Calculated properties

isolated neutral Y–Nb diatomic system, lowest state identified, atoms colliding head-on, vs. initial relative kinetic energy | scalar-relativistic r²SCAN (remark: not checked against measurements) | r_min at 1 eV 1.853 Å | r_min at 3 eV 1.761 Å | r_min at 10 eV 1.605 Å | r_min at 30 eV 1.406 Å | r_min at 100 eV 1.149 Å | r_min at 300 eV 0.908 Å
isolated neutral Ni–Sb diatomic system, lowest state identified, atoms colliding head-on, vs. initial relative kinetic energy | scalar-relativistic ωB97M-V (remark: not checked against measurements) | r_min at 1 eV 1.865 Å | r_min at 3 eV 1.765 Å | r_min at 10 eV 1.576 Å | r_min at 30 eV 1.355 Å | r_min at 100 eV 1.098 Å | r_min at 300 eV 0.865 Å
an isolated pair of neutral Te and Cs atoms, lowest electronic state found, head-on collision, by centre-of-mass energy | scalar-relativistic r²SCAN (remark: not checked against measurements) | r_min at 1 eV 2.355 Å | r_min at 3 eV 2.224 Å | r_min at 10 eV 1.975 Å | r_min at 30 eV 1.678 Å | r_min at 100 eV 1.330 Å | r_min at 300 eV 1.030 Å
an isolated pair of neutral Al and Zr atoms, lowest electronic state found, head-on collision, by centre-of-mass energy | scalar-relativistic CCSD(T) (remark: not checked against measurements) | r_min at 30 eV 1.309 Å | r_min at 100 eV 1.017 Å | r_min at 300 eV 0.737 Å | r_min at 1000 eV 0.509 Å | r_min at 3000 eV 0.3344 Å
isolated neutral Ne–I diatomic system, lowest state identified, atoms colliding head-on, vs. initial relative kinetic energy | scalar-relativistic MP2 (remark: not checked against measurements) | r_min at 1000 eV 0.505 Å | r_min at 3000 eV 0.3357 Å
an isolated pair of neutral Mg and Rb atoms, lowest electronic state found, head-on collision, by centre-of-mass energy | scalar-relativistic ωB97M-V (remark: not checked against measurements) | r_min at 1000 eV 0.4882 Å | r_min at 3000 eV 0.3181 Å
an isolated pair of neutral Ar and Ti atoms, lowest electronic state found, head-on collision, by centre-of-mass energy | scalar-relativistic MP2 (remark: not checked against measurements) | r_min at 1 eV 2.281 Å | r_min at 3 eV 1.915 Å | r_min at 10 eV 1.581 Å | r_min at 30 eV 1.276 Å | r_min at 100 eV 0.948 Å | r_min at 300 eV 0.715 Å
isolated neutral Si–Sb diatomic system, lowest state identified, atoms colliding head-on, vs. initial relative kinetic energy | scalar-relativistic r²SCAN (remark: not checked against measurements) | r_min at 1 eV 1.809 Å | r_min at 3 eV 1.730 Å | r_min at 10 eV 1.565 Å | r_min at 30 eV 1.332 Å | r_min at 100 eV 1.036 Å | r_min at 300 eV 0.796 Å
an isolated pair of neutral Mn and Cs atoms, lowest electronic state found, head-on collision, by centre-of-mass energy | scalar-relativistic LDA (remark: not checked against measurements) | r_min at 1000 eV 0.619 Å | r_min at 3000 eV 0.4441 Å
isolated neutral Ta–Bi diatomic system, lowest state identified, atoms colliding head-on, vs. initial relative kinetic energy | scalar-relativistic ωB97M-V (remark: not checked against measurements) | r_min at 300 eV 1.037 Å | r_min at 1000 eV 0.786 Å | r_min at 3000 eV 0.592 Å
an isolated pair of neutral K and Nb atoms, lowest electronic state found, head-on collision, by centre-of-mass energy | scalar-relativistic Hartree-Fock (remark: not checked against measurements) | r_min at 3000 eV 0.3844 Å
isolated neutral Al–Rb diatomic system, lowest state identified, atoms colliding head-on, vs. initial relative kinetic energy | scalar-relativistic ωB97M-V (remark: not checked against measurements) | r_min at 1000 eV 0.501 Å | r_min at 3000 eV 0.3267 Å
isolated neutral P–Sb diatomic system, lowest state identified, atoms colliding head-on, vs. initial relative kinetic energy | scalar-relativistic LDA (remark: not checked against measurements) | r_min at 1 eV 1.706 Å | r_min at 3 eV 1.655 Å | r_min at 10 eV 1.528 Å | r_min at 30 eV 1.331 Å | r_min at 100 eV 1.047 Å | r_min at 300 eV 0.802 Å
an isolated pair of neutral Si and Ca atoms, lowest electronic state found, head-on collision, by centre-of-mass energy | scalar-relativistic MP2 (remark: not checked against measurements) | r_min at 1 eV 2.112 Å | r_min at 3 eV 1.888 Å | r_min at 10 eV 1.517 Å | r_min at 30 eV 1.231 Å | r_min at 100 eV 0.951 Å | r_min at 300 eV 0.665 Å
isolated neutral Sr–La diatomic system, lowest state identified, atoms colliding head-on, vs. initial relative kinetic energy | scalar-relativistic PBE0 (remark: not checked against measurements) | r_min at 1000 eV 0.702 Å | r_min at 3000 eV 0.4995 Å
isolated neutral F–As diatomic system, lowest state identified, atoms colliding head-on, vs. initial relative kinetic energy | scalar-relativistic CCSD(T) (remark: not checked against measurements) | r_min at 1 eV 1.334 Å | r_min at 3 eV 1.288 Å | r_min at 10 eV 1.183 Å | r_min at 30 eV 1.036 Å | r_min at 100 eV 0.837 Å | r_min at 300 eV 0.627 Å